Compound	System	Functional	Remark	Result
Si0.5Ge0.5(100)-(2×1), with one H on each dimer atom	etch step (*Ge)2(*GeH)Si(OH) + H2O(g) → (*Ge)2Si(OH)2 + *GeH2 (H2O breaking the Si-Ge dimer bond), at the Si that starts bonded to O at 1.66, Ge at 2.39, Ge at 2.39 and Ge at 2.46 Å, whose 2.46 Å bond breaks, 1.22 nm² cell	rev-vdW-DF2//r²SCAN+rVV10	r2SCAN+rVV10 missed its lab check on barriers; one random arrangement of the alloy	activation energy from the adsorbed state 1.13 eV; E_TS (relative to separated reactants) 0.70 eV; ΔE‡_rev 1.54 eV
otherwise clean pseudomorphic Ge0.875Sn0.125(001)-2×1 on Ge (−1.9% in-plane strain)	reaction Cl* + H* → HCl(g) (recombinative desorption) at the two atoms of one dimer (Ge-Cl and Ge-H), lateral cell area of 2.56 nm²	r²SCAN+rVV10	this method missed its lab check on barriers; one random arrangement of the alloy	forward reaction barrier, E_a,fwd 1.62 eV; E_b,rev referenced to the adsorbed products 0.02 eV; energetic span of the reaction path, desorption included (largest rise from any state to a later one) 1.89 eV
hydrogen-passivated germanium (001) 2×1 surface at −1.5% strain parallel to the surface	reaction H* + H* → H2(g) (recombinative desorption; both atoms leave one Ge atom) with both atoms from the first of two neighbouring top atoms that aren't dimerised (GeH-H and GeH-H), lateral cell area of 2.48 nm²	r²SCAN+rVV10	this method missed its lab check on barriers	forward reaction barrier, E_a,fwd 1.66 eV; E_b,rev referenced to the adsorbed products 0.62 eV
4H-SiC(0001) surface with each topmost Si atom terminated by one F atom	etch step (*C)3SiF + H(g) → (*C)2SiHF + *C• (H• breaking the Si-C back bond, from the Si side), 0.98 nm² slab model	RPBE//r²SCAN+rVV10	r2SCAN+rVV10 missed its lab check on barriers; a higher saddle may lie on the way; a lower path may exist; on the hexagonally stacked one of this polytype's two terraces; semilocal DFT tends to lower or remove radicals' barriers	activation energy from the adsorbed state 1.15 eV; E_TS (relative to separated reactants) 1.18 eV; ΔE‡_rev 0.03 eV; overall barrier height (largest energy of any state relative to any preceding state) 1.18 eV
α-cristobalite SiO2(101) with single silanols (one OH per surface Si) at 4.9 per nm²	reaction O-Hf(C5H5)(NMe2)(OH)* + H2O → O-Hf(C5H5)(OH)2* + HNMe2 (co-reactant's ligand exchange; following O-H* + HfCp(NMe2)3 → O-Hf(C5H5)(NMe2)2* + HNMe2 and then O-Hf(C5H5)(NMe2)2* + H2O → O-Hf(C5H5)(NMe2)(OH)* + HNMe2; the grafted Hf is bonded to one O of the surface), lateral cell area of 1.63 nm²	rev-vdW-DF2//r²SCAN+rVV10	r2SCAN+rVV10 missed its lab check on barriers	activation energy from the adsorbed state 0.33 eV; TS energy vs. separated reactants -0.37 eV; E_b,rev referenced to the adsorbed products 0.86 eV; energetic span of the reaction path, desorption included (largest rise from any state to a later one) 0.68 eV
β-Si3N4(0001) substrate with reactive-site densities of 6.0 NH2/nm² and 6.0 NH/nm²	reaction N-BCl2* + NH3 → N-BCl(NH2)* + HCl (co-reactant's ligand exchange; following N-H* + BCl3 → N-BCl2* + HCl; the grafted B is bonded to one NH of the surface), lateral cell area of 1.50 nm²	RPBE//r²SCAN+rVV10	r2SCAN+rVV10 missed its lab check on barriers	activation energy from the adsorbed state 0.34 eV; TS energy vs. separated reactants 0.04 eV; E_b,rev referenced to the adsorbed products 0.61 eV; energetic span of the reaction path, desorption included (largest rise from any state to a later one) 0.54 eV
clean Si(001)-(2×1) surface	reaction 2 Sb (top layer) → Sb2(g) + a dimer vacancy (desorption of a group V dimer) at the two atoms of one dimer (bare Sb and bare Sb), lateral cell area of 2.36 nm²	RPBE//r²SCAN+rVV10	not checked against measurements; a spin crossing wasn't calculated; its electronic state is in doubt; no saddle was found	forward reaction barrier, E_a,fwd 4.42 eV
OH-terminated amorphous HfO2 (6.7 OH nm⁻²)	reaction APTES → Si(OEt)2(C3H8N)* + OEt* (with further changes of bonds; APTES = (3-aminopropyl)triethoxysilane), slab cell with a surface area of 1.19 nm²	rev-vdW-DF2//r²SCAN+rVV10	r2SCAN+rVV10 missed its lab check on barriers; a lower path may exist; one patch of a glass that a learned potential made	activation barrier from the adsorbed state 0.89 eV; apparent activation energy relative to the separated reactants -0.89 eV